Computed values

LAK gives Sn6GaGe8C3 (space group P1) (far configuration) a DOS within ~0.4 eV of E_F of 0.101 states/eV per atom.

DFT-r2SCAN gives a (11-20)-oriented BaAu2Sn surface (space group R-3m) (11.9 Å thick) a calculated bandgap of 0.00 eV.

rev-vdW-DF2 gives Hf2MoWS4Te4 (space group Cm) an enthalpy of formation of -0.76 eV atom⁻¹.

HSEsol gives Zr3C2O (space group C2/m) a DOS within ~0.4 eV of E_F of 0.211 states/eV per atom.

DFT-PBEsol gives NiPt7Sn8 (space group P-3m1) a maximum zone-centre vibrational frequency of the computational cell of 214.4 cm-1 and an energy of mixing ΔE_mix (reference states: PtSn and NiSn, both in space group P63/mmc) of 1.672 meV atom⁻¹.

DFT-r2SCAN predicts that a (101) film of Rh5Al (about 11 Å thick ({331} on the underlying cubic axes), with Ir for the outermost Rh) has a calculated bandgap of 0.00 eV.

DFT-r2SCAN gives Ta3NbSe3S3 (space group Pm) a cell volume per atom of 19.3 Å³/atom.

mTASK gives GaAl2B2N5 (space group Imm2) (remark: doubtful) a harmonic mean of the directional hole effective masses of 0.669 mₑ.